Computed values

| Crystal | Method | Theoretical band gap [eV] |
|---|---|---|
| tetragonal MgH<sub>2</sub> | GW (G0W0 from PBE) | 5.66 |